DFT results

Formula	Theory	Density of B p states at the Fermi level [per eV per atom of any kind]
orthorhombic ruthenium diboride	r2SCAN	0.060